{"compound": "single GeS sheet adopting the SnS crystal structure", "system": "at +4% strain along the zigzag axis with the other axis held, in a form with no polar shift, on the polar form's lattice", "method": "r2SCAN", "remark": "not checked against measurements", "energy relative to the polar phase [meV per 4-atom cell]": 938.66}